When AgScCs₂F₆ in Fm3̄m is calculated with SevenNet-l3i5 (machine-learned potential), the shear modulus (Hill average) is 12.65 GPa, the Young's modulus (Hill average) is 34.42 GPa, the Poisson's ratio (Hill average) is 0.360, the longitudinal speed of sound in a polycrystal is 3.526 km/s, the transverse speed of sound in a polycrystal is 1.648 km/s and the elastic Debye temperature is 207.1 K. We ran PET-MAD-S 1.6+D3(BJ) (machine-learned potential) on Ga₃AlNa₄P₄H₄ in Cm and found that its shear modulus (Hill average) is 31.62 GPa, its Young's modulus (Hill average) is 76.24 GPa, its highest zone-centre vibration of the computed cell is 1644 cm⁻¹, its energy of mixing from NaAlPH and NaGaPH in the P63mc structure is 0.846 meV/atom, its Poisson's ratio (Hill average) is 0.206 and its longitudinal speed of sound in a polycrystal is 5.497 km/s.